Computed values

Formula & Symmetry & System & Theory & Remark & Result \\
\hline
BaAu5 & P6/mmm & - & PBEsol & doubtful & electronic DOS in a window of about ±0.2 eV centered on the Fermi energy 0.489 states/eV per atom \\
Fe2PdPt & P3m1 & in the unit cell of Fe2PdNi & PBEsol & - & electronic DOS in a window of about ±0.2 eV centered on the Fermi energy 1.073 states/eV per atom; avg. Fermi velocity vF 2.887 10⁵ m/s; near-EF spin polarization -52.04 %; largest local magnetic moment (spin contribution) 2.644 μ_B \\
PtPdSi2 & Pmn21 & +2.4% uniaxial strain parallel to [100] & PBE & - & electronic DOS in a window of about ±0.2 eV centered on the Fermi energy 0.225 states/eV per atom \\
copper iron diselenide & P3m1 & - & PBEsol & - & electronic DOS in a window of about ±0.2 eV centered on the Fermi energy 1.044 states/eV per atom; avg. Fermi velocity vF 1.954 10⁵ m/s; near-EF spin polarization -36.37 %; largest local magnetic moment (spin contribution) 3.046 μ_B \\
MoReS4 & P-6m2 & - & PBE & - & electronic DOS in a window of about ±0.2 eV centered on the Fermi energy 0.532 states/eV per atom; near-EF spin polarization 19.94 %; largest local magnetic moment (spin contribution) 0.414 μ_B \\
SnPbGe2 & Pmn21 & -3% biaxial strain parallel to (001) & r2SCAN & - & electronic DOS in a window of about ±0.2 eV centered on the Fermi energy 0.081 states/eV per atom; E(ε) − E(0) 14.81 meV per atom; average in-plane normal stress (+ tensile, − compressive) -2.599 GPa \\
In3N2Sb & I-4m2 & - & PBEsol & - & electronic DOS in a window of about ±0.2 eV centered on the Fermi energy 0.307 states/eV per atom \\
ZrTi2VSi4 & Pmmm & - & PBE & - & electronic DOS in a window of about ±0.2 eV centered on the Fermi energy 0.582 states/eV per atom \\